Simulation summary

Calculations on orthorhombic Zr2Rh5Ir (space group Pbam, orthorhombic) with r²SCAN yield a L* value of 77, an a* coordinate in CIELAB color space of 12, a CIE 1976 b* coordinate of -3 and a CIELAB chroma C* of 13.
Calculations on orthorhombic CaPdZn2Si (space group Imm2, orthorhombic) with r²SCAN yield a L* value of 82, an a* coordinate in CIELAB color space of 0.00, a CIE 1976 b* coordinate of 6 and a CIELAB chroma C* of 6.
With r²SCAN, we obtain for cubic ZrCoRhIn (space group F-43m, cubic) a L* value of 75, an a* coordinate in CIELAB color space of -4, a CIE 1976 b* coordinate of 1 and a CIELAB chroma C* of 4.
Calculations on La8Cu2Au (space group C2/m) with r²SCAN yield a L* value of 86, an a* coordinate in CIELAB color space of -2, a CIE 1976 b* coordinate of 4 and a CIELAB chroma C* of 5.
With r²SCAN, we obtain for LaIrC2 (space group Amm2) a L* value of 72, an a* coordinate in CIELAB color space of 2, a CIE 1976 b* coordinate of 5 and a CIELAB chroma C* of 5.
Calculations on RhPt2Ga2 (space group P-3m1) with r²SCAN yield a L* value of 79, an a* coordinate in CIELAB color space of 0.00, a CIE 1976 b* coordinate of 4 and a CIELAB chroma C* of 4.
With r²SCAN, we obtain for cubic Co2HfGe (space group Fm-3m, cubic) a L* value of 78, an a* coordinate in CIELAB color space of -9, a CIE 1976 b* coordinate of 8 and a CIELAB chroma C* of 12.
Calculations on Ru2GaP (space group P4/mmm) with r²SCAN yield a L* value of 75, an a* coordinate in CIELAB color space of -2, a CIE 1976 b* coordinate of -8 and a CIELAB chroma C* of 8.
Calculations on tetragonal Y5SnTe4 (space group I4/m, tetragonal) with r2SCAN+rVV10 yield a L* value of 64, an a* coordinate in CIELAB color space of -4, a CIE 1976 b* coordinate of 4 and a CIELAB chroma C* of 6.
With r²SCAN, we obtain for orthorhombic LaAg4Ga2 (space group Cmmm, orthorhombic) a L* value of 83, an a* coordinate in CIELAB color space of -2, a CIE 1976 b* coordinate of 6 and a CIELAB chroma C* of 7.
With r²SCAN, we obtain for C14 SrMg2 a L* value of 87, an a* coordinate in CIELAB color space of 8, a CIE 1976 b* coordinate of 4 and a CIELAB chroma C* of 9.
Calculations on tetragonal ZrTa2Ga4 (space group I4/mmm, tetragonal) with r²SCAN yield a L* value of 75, an a* coordinate in CIELAB color space of 5, a CIE 1976 b* coordinate of -3 and a CIELAB chroma C* of 6.
Calculations on orthorhombic Sn3As (space group Pmm2, orthorhombic) with r2SCAN+rVV10 yield a L* value of 89, an a* coordinate in CIELAB color space of 0.00, a CIE 1976 b* coordinate of 0.00 and a CIELAB chroma C* of 0.00.
Calculations on CoZn4 (space group I4/mmm) with r²SCAN yield a L* value of 82, an a* coordinate in CIELAB color space of 1, a CIE 1976 b* coordinate of -2 and a CIELAB chroma C* of 2.
Calculations on RhGaSb (space group F-43m) with r²SCAN yield a L* value of 76, an a* coordinate in CIELAB color space of 0.00, a CIE 1976 b* coordinate of -3 and a CIELAB chroma C* of 3.
Calculations on hexagonal V4FeGaC2 (space group P-6m2, hexagonal) with r²SCAN yield a L* value of 78, an a* coordinate in CIELAB color space of 3, a CIE 1976 b* coordinate of 2 and a CIELAB chroma C* of 4.